[optB88-vdW//rev-vdW-DF2] RuCl2(CO)3/Ru(0001) (remark: the same calculation in rev-vdW-DF2 missed its lab check on binding energies; some starts fell apart, so it may be short-lived): harmonic Gibbs free energy of adsorption at 10 Pa and 200 °C = -3.40 eV, harmonic Gibbs free energy of adsorption at 10 Pa and 300 °C = -3.12 eV, harmonic Gibbs free energy of adsorption at 10 Pa and 400 °C = -2.84 eV
[r2SCAN+rVV10//rev-vdW-DF2] BH2OC(CF3)(CHC(CF3)(O)) adsorbed on Rh(211) (remark: the same calculation in rev-vdW-DF2 missed its lab check on binding energies; the slab's lower magnetic state isn't used): harmonic Gibbs free energy of adsorption at 10 Pa and 200 °C = -2.41 eV, harmonic Gibbs free energy of adsorption at 10 Pa and 300 °C = -2.11 eV, harmonic Gibbs free energy of adsorption at 10 Pa and 400 °C = -1.82 eV
[rev-vdW-DF2] CH3CCH on the Si/Ti-terminated C54 TiSi2(131) surface (a < b < c setting) (remark: this method missed its lab check on binding energies): harmonic Gibbs free energy of adsorption at 10 Pa and 200 °C = -1.43 eV, harmonic Gibbs free energy of adsorption at 10 Pa and 300 °C = -1.15 eV, harmonic Gibbs free energy of adsorption at 10 Pa and 400 °C = -0.88 eV
[RPBE//rev-vdW-DF2] N2 adsorbed on Ir(211) (remark: the same calculation in rev-vdW-DF2 missed its lab check on binding energies): harmonic Gibbs free energy of adsorption at 10 Pa and 200 °C = 0.48 eV, harmonic Gibbs free energy of adsorption at 10 Pa and 300 °C = 0.69 eV, harmonic Gibbs free energy of adsorption at 10 Pa and 400 °C = 0.91 eV
[rev-vdW-DF2] ZnF2/Mo(110) (remark: this method missed its lab check on binding energies; an adsorbate has partly split; some starts fell apart, so it may be short-lived): harmonic Gibbs free energy of adsorption at 10 Pa and 200 °C = -1.59 eV, harmonic Gibbs free energy of adsorption at 10 Pa and 300 °C = -1.36 eV, harmonic Gibbs free energy of adsorption at 10 Pa and 400 °C = -1.14 eV
[optB88-vdW//rev-vdW-DF2] CH3F adsorbed on Si-terminated t-MoSi2(112) (remark: the same calculation in rev-vdW-DF2 missed its lab check on binding energies): harmonic Gibbs free energy of adsorption at 10 Pa and 200 °C = 0.71 eV, harmonic Gibbs free energy of adsorption at 10 Pa and 300 °C = 0.90 eV, harmonic Gibbs free energy of adsorption at 10 Pa and 400 °C = 1.09 eV
[optB88-vdW//rev-vdW-DF2] CH3F on the Si-terminated (111) surface of NiSi2 (remark: the same calculation in rev-vdW-DF2 missed its lab check on binding energies): harmonic Gibbs free energy of adsorption at 10 Pa and 200 °C = 0.74 eV, harmonic Gibbs free energy of adsorption at 10 Pa and 300 °C = 0.92 eV, harmonic Gibbs free energy of adsorption at 10 Pa and 400 °C = 1.10 eV
[optB88-vdW//rev-vdW-DF2] MoI4 adsorbed on Si-terminated Mo5Si3(110) (remark: the same calculation in rev-vdW-DF2 missed its lab check on binding energies; some starts fell apart, so it may be short-lived): harmonic Gibbs free energy of adsorption at 10 Pa and 200 °C = -2.09 eV, harmonic Gibbs free energy of adsorption at 10 Pa and 300 °C = -1.79 eV, harmonic Gibbs free energy of adsorption at 10 Pa and 400 °C = -1.49 eV
[RPBE//rev-vdW-DF2] NiCp(NO) adsorbed on Ni/Si-terminated NiSi(010) (axes b < a < c) (remark: the same calculation in rev-vdW-DF2 missed its lab check on binding energies): harmonic Gibbs free energy of adsorption at 10 Pa and 200 °C = -0.01 eV, harmonic Gibbs free energy of adsorption at 10 Pa and 300 °C = 0.27 eV, harmonic Gibbs free energy of adsorption at 10 Pa and 400 °C = 0.54 eV
[r2SCAN+rVV10//rev-vdW-DF2] SiH2Cl2/W(110) (remark: the same calculation in rev-vdW-DF2 missed its lab check on binding energies; some starts fell apart, so it may be short-lived): harmonic Gibbs free energy of adsorption at 10 Pa and 200 °C = -1.91 eV, harmonic Gibbs free energy of adsorption at 10 Pa and 300 °C = -1.65 eV, harmonic Gibbs free energy of adsorption at 10 Pa and 400 °C = -1.39 eV
[r2SCAN+rVV10//rev-vdW-DF2] atomic I adsorbed on Al-terminated θ-CuAl2(001) (remark: the same calculation in rev-vdW-DF2 missed its lab check on binding energies): harmonic Gibbs free energy of adsorption at 10 Pa and 200 °C = -2.00 eV, harmonic Gibbs free energy of adsorption at 10 Pa and 300 °C = -1.80 eV, harmonic Gibbs free energy of adsorption at 10 Pa and 400 °C = -1.60 eV
[rev-vdW-DF2] chd adsorbed on Al-terminated γ-TiAl(110), chd: 1,3-cyclohexadiene (remark: this method missed its lab check on binding energies): harmonic Gibbs free energy of adsorption at 10 Pa and 200 °C = 0.54 eV, harmonic Gibbs free energy of adsorption at 10 Pa and 300 °C = 0.77 eV, harmonic Gibbs free energy of adsorption at 10 Pa and 400 °C = 1.00 eV
[r2SCAN+rVV10//rev-vdW-DF2] SiH3OCH3 on the Si-terminated (10-12) surface of NbSi2 (remark: the same calculation in rev-vdW-DF2 missed its lab check on binding energies; some starts fell apart, so it may be short-lived): harmonic Gibbs free energy of adsorption at 10 Pa and 200 °C = 0.09 eV, harmonic Gibbs free energy of adsorption at 10 Pa and 300 °C = 0.38 eV, harmonic Gibbs free energy of adsorption at 10 Pa and 400 °C = 0.66 eV
[RPBE//rev-vdW-DF2] AlH(CH3)Br adsorbed on the Al/Sc termination of Al3Sc(111) (remark: the same calculation in rev-vdW-DF2 missed its lab check on binding energies; some starts fell apart, so it may be short-lived): harmonic Gibbs free energy of adsorption at 10 Pa and 200 °C = 0.27 eV, harmonic Gibbs free energy of adsorption at 10 Pa and 300 °C = 0.53 eV, harmonic Gibbs free energy of adsorption at 10 Pa and 400 °C = 0.79 eV
[rev-vdW-DF2] CH3C(CH2)CH3 adsorbed on Si-terminated tetragonal WSi2(112) (remark: this method missed its lab check on binding energies): harmonic Gibbs free energy of adsorption at 10 Pa and 200 °C = 0.11 eV, harmonic Gibbs free energy of adsorption at 10 Pa and 300 °C = 0.39 eV, harmonic Gibbs free energy of adsorption at 10 Pa and 400 °C = 0.67 eV
[optB88-vdW//rev-vdW-DF2] CH2CNH adsorbed on Si-terminated CoSi2(111) (remark: the same calculation in rev-vdW-DF2 missed its lab check on binding energies): harmonic Gibbs free energy of adsorption at 10 Pa and 200 °C = -0.66 eV, harmonic Gibbs free energy of adsorption at 10 Pa and 300 °C = -0.37 eV, harmonic Gibbs free energy of adsorption at 10 Pa and 400 °C = -0.09 eV
[rev-vdW-DF2] Al(CH3CH(CH2)CH3)F2 adsorbed on Al/Rh-terminated RhAl(110) (remark: this method missed its lab check on binding energies): harmonic Gibbs free energy of adsorption at 10 Pa and 200 °C = -0.59 eV, harmonic Gibbs free energy of adsorption at 10 Pa and 300 °C = -0.30 eV, harmonic Gibbs free energy of adsorption at 10 Pa and 400 °C = -0.02 eV
[RPBE//rev-vdW-DF2] Co(CO)3(NO) adsorbed on the Al/Co termination of CoAl(110) (remark: the same calculation in rev-vdW-DF2 missed its lab check on binding energies; some starts fell apart, so it may be short-lived): harmonic Gibbs free energy of adsorption at 10 Pa and 200 °C = 0.30 eV, harmonic Gibbs free energy of adsorption at 10 Pa and 300 °C = 0.59 eV, harmonic Gibbs free energy of adsorption at 10 Pa and 400 °C = 0.88 eV
[r2SCAN+rVV10//rev-vdW-DF2] Al(CH3)F2 adsorbed on the Al/Ni termination of NiAl(110) (remark: the same calculation in rev-vdW-DF2 missed its lab check on binding energies): harmonic Gibbs free energy of adsorption at 10 Pa and 200 °C = -0.71 eV, harmonic Gibbs free energy of adsorption at 10 Pa and 300 °C = -0.44 eV, harmonic Gibbs free energy of adsorption at 10 Pa and 400 °C = -0.17 eV
[r2SCAN+rVV10//rev-vdW-DF2] CpH adsorbed on Si-terminated TiSi(210) (axes b < c < a) (remark: the same calculation in rev-vdW-DF2 missed its lab check on binding energies): harmonic Gibbs free energy of adsorption at 10 Pa and 200 °C = 0.35 eV, harmonic Gibbs free energy of adsorption at 10 Pa and 300 °C = 0.63 eV, harmonic Gibbs free energy of adsorption at 10 Pa and 400 °C = 0.90 eV
[optB88-vdW//rev-vdW-DF2] CH4/Cu(111) (remark: the same calculation in rev-vdW-DF2 missed its lab check on binding energies): harmonic Gibbs free energy of adsorption at 10 Pa and 200 °C = 0.64 eV, harmonic Gibbs free energy of adsorption at 10 Pa and 300 °C = 0.79 eV, harmonic Gibbs free energy of adsorption at 10 Pa and 400 °C = 0.94 eV
[r2SCAN+rVV10//rev-vdW-DF2] chd adsorbed on N/Ti-terminated TiN(100), chd: 1,3-cyclohexadiene (remark: the same calculation in rev-vdW-DF2 missed its lab check on binding energies): harmonic Gibbs free energy of adsorption at 10 Pa and 200 °C = 0.28 eV, harmonic Gibbs free energy of adsorption at 10 Pa and 300 °C = 0.53 eV, harmonic Gibbs free energy of adsorption at 10 Pa and 400 °C = 0.78 eV
[RPBE//rev-vdW-DF2] chlorine adatom on the (0001) face of Ti5Si3 with both silicon and titanium in the terminating layer (remark: the same calculation in rev-vdW-DF2 missed its lab check on binding energies; its magnetic state may differ from rev-vdW-DF2's; the program warned about an electronic state): harmonic Gibbs free energy of adsorption at 10 Pa and 200 °C = -3.42 eV, harmonic Gibbs free energy of adsorption at 10 Pa and 300 °C = -3.20 eV, harmonic Gibbs free energy of adsorption at 10 Pa and 400 °C = -2.99 eV